Calculated properties

According to RPBE, S on Ge's site next to interstitial O in diamond-cubic Ge (space group Fd-3m) (at the measured lattice, charge 0, C1 symmetry) has an average O–Ge bond length (2 bonds of the defect O, 64-site supercell, single k-point) of 1.798 Å and an average S–Ge bond length (2 bonds of the defect S, 64-site supercell, single k-point) of 2.348 Å.